Simulation summary

* magnesium nickel silicide Mg₂Ni₂Si (Immm, no. 71), (100) facet: DFT-r2SCAN energy of H2's fragments side by side in r2SCAN -1.73 eV
* Y-Zr-Mo-Re compound Y₂Zr₄Mo₉Re₃ (P-3m1, no. 164): DFT-PBE volume 18.6 Å³/atom
* AuAcO2 (R-3m): r2SCAN+rVV10 energy of formation -2.33 eV/atom
* Pb2PdCl6 (C2/m): an optimally tuned hybrid (PBE-based, with a spin-orbit correction) calculated excess of the least direct gap over the band gap, by the optimally tuned hybrid 0.06 eV
* barium hafnium titanium oxide Ba₃HfTi₂O₉ (Cm, no. 8): r2SCAN+rVV10 net moment 0.00 μB/atom
* Ba₂CuIO₂ (C2/m, no. 12): DFT-HSE06 calculated band gap 3.57 eV
* (100)-oriented BaH₂O₂ surface (Pnma, no. 62): r2SCAN+rVV10 ionization energy 5.06 eV
* titanium iridium boride TiIr₃B₄ (P6₃/m, no. 176): DFT-r2SCAN energy of formation -0.50 eV/atom
* iron aluminum boride FeAlB (Cmcm, no. 63): DFT-r2SCAN volume 10.0 Å³/atom
* lithium zirconium telluride LiZrTe₂ (P-3m1, no. 164), (01-12) facet: r2SCAN+rVV10 surface energy 0.52 J/m2
* sodium calcium chloride Na₂CaCl₄ (Imma, no. 74): r2SCAN+rVV10 calculated least direct gap 5.90 eV
* NV⁻ defect in diamond containing 2.4% carbon-13 and strained by (−1, −1, 0)%: r2SCAN with broken-symmetry determinants zero-spin state above the triplet 0.30 eV